First-principles data

With r²SCAN, we obtain for MgNb2Rh3Bi3 (Cc) an average Bader charge of Mg of 1.61 e, an average Bader charge of Nb of 1.28 e, an average Bader charge of Rh of -1.20 e and an average Bader charge of Bi of -0.19 e.
Calculations on Mg2InGa5 (Pbam, No. 55) with r²SCAN yield an average Bader charge of Mg of 1.56 e, an average Bader charge of In of -0.37 e and an average Bader charge of Ga of -0.55 e.
Calculations on Nb2MnPt3 (Cmmm, No. 65) with r²SCAN yield an average Bader charge of Nb of 1.21 e, an average Bader charge of Mn of 0.71 e and an average Bader charge of Pt of -1.04 e.
Calculations on V3Ru4Si (R-3m, No. 166) with r²SCAN yield an average Bader charge of V of 1.12 e, an average Bader charge of Ru of -0.94 e and an average Bader charge of Si of 0.41 e.
Calculations on Sr4MgSi2N6 (Fddd) with r²SCAN yield an average Bader charge of Sr of 1.49 e, an average Bader charge of Mg of 1.67 e, an average Bader charge of Si of 3.09 e and an average Bader charge of N of -2.30 e.
Calculations on HfAgAu2 (Fm-3m, No. 225) with r²SCAN yield an average Bader charge of Hf of 1.91 e, an average Bader charge of Ag of -0.02 e and an average Bader charge of Au of -0.94 e.
With r²SCAN, we obtain for La2MgAu4Si3 (P-4m2, No. 115) an average Bader charge of La of 1.62 e, an average Bader charge of Mg of 1.56 e, an average Bader charge of Au of -1.33 e and an average Bader charge of Si of 0.17 e.
Calculations on AgBi2SbO6 (R3, No. 146) with r²SCAN yield an average Bader charge of Ag of 0.64 e, an average Bader charge of Bi of 1.96 e, an average Bader charge of Sb of 2.96 e and an average Bader charge of O of -1.26 e.
Calculations on LaCoHf2N4 (Cmcm) with r²SCAN yield an average Bader charge of La of 1.79 e, an average Bader charge of Co of 0.68 e, an average Bader charge of Hf of 2.30 e and an average Bader charge of N of -1.77 e.
With r²SCAN+U, we obtain for Zn3Fe3(AsO4)4 (P21/c, No. 14) an average Bader charge of Zn of 1.42 e, an average Bader charge of Fe of 1.51 e, an average Bader charge of As of 2.83 e and an average Bader charge of O of -1.26 e.
With r²SCAN, we obtain for Rb2CaZn2O4 (C2/m, No. 12) an average Bader charge of Rb of 0.83 e, an average Bader charge of Ca of 1.54 e, an average Bader charge of Zn of 1.16 e and an average Bader charge of O of -1.38 e.
With r²SCAN, we obtain for V2CoGe (P21/m, No. 11) an average Bader charge of V of 0.73 e, an average Bader charge of Co of -0.58 e and an average Bader charge of Ge of -0.89 e.
Calculations on Co4Ni7Pt (P-1) with r²SCAN yield an average Bader charge of Co of 0.19 e, an average Bader charge of Ni of 0.00 e and an average Bader charge of Pt of -0.74 e.
Calculations on Sr3Ag4In2 (C2/m) with r²SCAN yield an average Bader charge of Sr of 1.37 e, an average Bader charge of Ag of -0.84 e and an average Bader charge of In of -0.37 e.
Calculations on Nb2V3Mn (P63/mmc, No. 194) with r²SCAN yield an average Bader charge of Nb of 0.50 e, an average Bader charge of V of 0.07 e and an average Bader charge of Mn of -1.22 e.
With r²SCAN, we obtain for YAgCr2O8 (I-4m2) an average Bader charge of Ag of 0.88 e, an average Bader charge of Y of 2.33 e, an average Bader charge of Cr of 2.19 e and an average Bader charge of O of -0.95 e.
Calculations on BaSb2B4O12 (C2/c) with r²SCAN yield an average Bader charge of Ba of 1.73 e, an average Bader charge of Sb of 3.18 e, an average Bader charge of B of 2.43 e and an average Bader charge of O of -1.48 e.
Calculations on CeAg8Se6 (R-3) with r²SCAN yield an average Bader charge of Ag of 0.26 e, an average Bader charge of Ce of 1.81 e and an average Bader charge of Se of -0.64 e.
Calculations on ZnAs (Pbca) with r²SCAN yield an average Bader charge of Zn of 0.56 e and an average Bader charge of As of -0.56 e.
With r²SCAN, we obtain for La2Ni3PdSn4 (P-4m2, No. 115) an average Bader charge of La of 1.54 e, an average Bader charge of Ni of -0.60 e, an average Bader charge of Pd of -0.86 e and an average Bader charge of Sn of -0.11 e.
With r²SCAN, we obtain for La2Ir3CuGa4 (P-4m2, No. 115) an average Bader charge of La of 1.64 e, an average Bader charge of Ir of -1.43 e, an average Bader charge of Cu of -0.19 e and an average Bader charge of Ga of 0.31 e.
With r²SCAN, we obtain for La3Cu7Si4 (C2/m) an average Bader charge of La of 1.46 e, an average Bader charge of Cu of -0.27 e and an average Bader charge of Si of -0.63 e.
Calculations on KTlF4 (P31) with r²SCAN yield an average Bader charge of K of 0.90 e, an average Bader charge of Tl of 1.97 e and an average Bader charge of F of -0.72 e.
Calculations on Hf3TiZn8 (P3m1, No. 156) with r²SCAN yield an average Bader charge of Hf of 1.13 e, an average Bader charge of Ti of 1.00 e and an average Bader charge of Zn of -0.55 e.